HSE06+D3 predicts that BiBr3 [P6_3/m, No. 176] has a ΔEf of -0.7 eV/atom. Measurements on BiBr3 (P21/c) find a formation enthalpy of -276 kJ/mol (298 K).